Calculated properties

We ran r²SCAN+rVV10 on a neutral missing Sb atom (VSb) in arsenopyrite-type rhodium diantimonide and found that its vacancy formation energy of the most electronegative element is 3.21 eV and its change in net spin moment caused by a single vacancy is 0.00 μ_B.

We ran r2SCAN meta-GGA on a neutral missing Co atom (VCo) in MnCo₈ (#139) and found that its vacancy formation energy of the most electronegative element is 1.77 eV and its change in net spin moment caused by a single vacancy is -1.3 μ_B.

We ran r2SCAN meta-GGA on a neutral missing N atom (VN) in ordered Hf₀.₈Ti₀.₂N (#166) and found that its vacancy formation energy of the most electronegative element is 3.22 eV and its change in net spin moment caused by a single vacancy is 0.00 μ_B.

We ran r2SCAN meta-GGA on a neutral missing O atom (VO) in m-hafnium dioxide and found that its vacancy formation energy of the most electronegative element is 6.77 eV and its change in net spin moment caused by a single vacancy is 0.00 μ_B.

We ran r²SCAN+rVV10 on a neutral Se vacancy in Al2GeSe (I-42d) and found that its vacancy formation energy of the most electronegative element is 4.27 eV and its change in net spin moment caused by a single vacancy is 0.00 μ_B.